According to MACE-MPA-0 (machine-learned potential), the (110) surface of Pt2Au (I4/mmm) (9.9 Å film) has an E_surf of 1.5 J/m^2.
At the PET-OMat-S (machine-learned potential) level, SnCuCa(100) (P4/nmm) (8.9 Å thin film) shows an E_surf of 0.7 J/m^2.
According to SevenNet-0 (machine-learned potential), Al5NiPdCa(010) (Imm2) (10.9 Å thin film) has an E_surf of 1.0 J/m^2.
According to PBEsol, full-Heusler SnNi2Zr(110) (11.0 Å thin film) has an E_surf of 1.7 J/m^2.
According to optB88-vdW, the (10-10) surface of RuCu2Al6 (P-3m1) (10.5 Å film) (remark: doubtful: it includes the strain energy of another functional's geometry) has an E_surf of 1.5 J/m^2.
At the HSE06 level, AuPtCa2(100) (P2_1/m) (10.8 Å thin film) (remark: doubtful: it includes the strain energy of another functional's geometry) shows an E_surf of 0.6 J/m^2.
At the HSE06 level, Cu2Ag3(11-20) (R-3m) (11.1 Å thin film) (remark: doubtful: it includes the strain energy of another functional's geometry) shows an E_surf of 0.9 J/m^2.
According to LDA, HfY4N5(110) (I4/m) (16.0 Å thin film) (remark: doubtful: it includes the strain energy of another functional's geometry) has an E_surf of 2.1 J/m^2.